Calculated properties

Compound; Space group; Case; Theory; Remark; Highest zone-center phonon frequency [cm⁻¹]; measured
VCuNi; P-6m2; on the lattice of VPtNi; r²SCAN; without LO-TO splitting; 249; -
Ba2InO6P; Fm-3m, no. 225; +1.5% isotropic strain within the (001) plane; PET-OMat-S (machine-learned potential); without LO-TO splitting; 671; -
CsRbH2; R3m; -; HSE06; without LO-TO splitting; 728; -
B19 PdTi; Pmma, no. 51; +2.4% isotropic strain within the (100) plane; r²SCAN; without LO-TO splitting; 236; -
In4Se3S; R3m; +1% uniaxial strain along [11-20]; HSE06+D3(BJ); without LO-TO splitting; 275; -
α-Bi2O5Se; -; uniaxial ε_[001] = +1.6%, ε⊥ = 0; MACE-MPA-0+D3(BJ) (machine-learned potential); without LO-TO splitting; 771; -
β-Sn; I4_1/amd, no. 141; +2% (110) biaxial strain, out-of-plane dimension fixed; GGA-PBEsol; without LO-TO splitting; 122; Sn (β-Sn, I41/amd): highest zone-centre phonon = 126.6 cm⁻¹ (Γ5 mode, zero-pressure value of fit to pressure data, Raman spectroscopy)
KLiMgTe2; P3m1, no. 156; -; vdW-DF3-opt2; without LO-TO splitting; 310; -
AsGeNi2Y; I4mm, no. 107; fixed YNi2GeP cell; GGA-PBEsol; without LO-TO splitting; 303; -
ordered Ga0.2Al0.8N; I4/m, no. 87; -; PET-OMAD-S (machine-learned potential); without LO-TO splitting; 688; -
LuScNb2O8; Cm; -; HSE06; without LO-TO splitting; 901; -
epsilon-Ag3Sn; -; -1% isotropic strain within the (001) plane; r²SCAN; without LO-TO splitting; 159; -
BeHg4S4Se; R3m, no. 160; -; MACE-MPA-0 (machine-learned potential); without LO-TO splitting; 522; -
IrNi; Pm-3m; -; LDA; without LO-TO splitting; 246; -
As4SiSnZn2; I-42m, no. 121; pressure: 1.5 GPa; LDA; without LO-TO splitting; 421; -
FeLaO6Sr2; Fm-3m, no. 225; fixed Ba2LaFeO6 cell; MACE-MPA-0 (machine-learned potential); without LO-TO splitting; 559; -